Computed values

Crystal  Case  Theory  Remark  Ground-state q_Bader(Zn) [e]  Bader charge of Zn with the core hole (hole charge included) [e]
fluorinated wurtzite ZnO(10-10), with 11.9 F per nm²  surface Zn atom (bonded to O and 2 F, and to O of the adsorbate; 0.9 Å below the adsorbate-free surface's top heavy atom) beside intact adsorbed MeOH, coverage 0.75 per nm²  r²SCAN on r²SCAN+rVV10 geometries  the surface is metastable, as it has a lower form  1.41  2.02